{"compound": "Co2La4Sn5", "space_group": "C2/m, no. 12", "method": "SCAN+rVV10", "remark": "doubtful: it includes the strain energy of another functional's geometry", "formation energy [eV/atom]": -0.69}
{"compound": "Fe4Pt", "space_group": "I4/m, no. 87", "method": "MACE-MPA-0 (machine-learned potential)", "formation energy [eV/atom]": -0.06}
{"compound": "BiFO3S", "space_group": "P2_1/m, no. 11", "method": "DFT (LDA)", "remark": "doubtful: it includes the strain energy of another functional's geometry", "formation energy [eV/atom]": -1.71}
{"compound": "TiV", "space_group": "P4/nmm", "method": "DFT-PBEsol", "formation energy [eV/atom]": 0.04}
{"compound": "Ge2Rh5Si", "space_group": "Pbam, no. 55", "method": "rev-vdW-DF2", "remark": "doubtful: it includes the strain energy of another functional's geometry", "formation energy [eV/atom]": -0.47}
{"compound": "BaN3V", "space_group": "Cmcm, no. 63", "method": "MS0", "remark": "doubtful: it includes the strain energy of another functional's geometry", "formation energy [eV/atom]": -0.86}
{"compound": "AsCoV", "space_group": "Pnma, no. 62", "method": "DFT-r2SCAN", "remark": "doubtful: it includes the strain energy of another functional's geometry", "formation energy [eV/atom]": -0.43}
{"compound": "AgLaS2SrTe", "space_group": "Cmcm, no. 63", "method": "r2SCAN+rVV10", "remark": "doubtful: it includes the strain energy of another functional's geometry", "formation energy [eV/atom]": -1.75}
{"compound": "ZrCoSi", "space_group": "P4/nmm", "method": "DFT-PBEsol", "formation energy [eV/atom]": -0.92}
{"compound": "NbNiGe", "space_group": "Pnma", "method": "MACE-MPA-0 (machine-learned potential)", "formation energy [eV/atom]": -0.51}
{"compound": "V6CuAg3", "space_group": "Amm2", "method": "PET-OMat-S (machine-learned potential)", "formation energy [eV/atom]": 0.15}
{"compound": "Hg4O8Sr3Zn", "space_group": "R-3m, no. 166", "method": "r2SCAN+D3(BJ)", "formation energy [eV/atom]": -1.59}